## Sc₅ON₄ [#71]
r²SCAN results
distance between the nearest scandium and nitrogen atoms: 2.17 angstrom
distance between the nearest scandium and oxygen atoms: 2.24 angstrom

## CaY2Pd [Cmcm]
r²SCAN results
mean Ca Bader volume: 17.3 Å³
mean Y Bader volume: 29.5 Å³
mean Pd Bader volume: 40.3 Å³

## AuCu₂Pd [#225]
r²SCAN results
mean atoms-in-molecules (AIM) charge on Pd: -0.20 e
mean atoms-in-molecules (AIM) charge on Cu: 0.32 e
mean atoms-in-molecules (AIM) charge on Au: -0.43 e

## In₃Au₈ [#12]
r²SCAN results
N(EF) including spin-orbit coupling: 0.29 per eV per atom

## PO₂ [#11]
r2SCAN+rVV10 shifted to the HSE06 gap results
refractive index in the long-wavelength limit: 1.78
electronic contribution to the dielectric constant: 3.15
refractive index at 589 nm: 1.80
long-wavelength birefringence: 0.205
birefringence value (Δn) at λ = 589 nm: 0.223
Abbe value: 45

## Y5InSn2 [I4/mcm]
r²SCAN results
number of electrons outside the atoms per formula unit: 0.26

## V₃Ti₂Si₄ [#14]
r²SCAN results
elastic constant C44: 109 GPa
elastic constant C55: 108 GPa
elastic constant C66: 139 GPa
elastic constant C15: 1.8 GPa
elastic constant C25: -6.3 GPa
elastic constant C35: -4.5 GPa

## TmHO [#216]
r²SCAN results
energy spacing of the two uppermost valence bands: 2.47 eV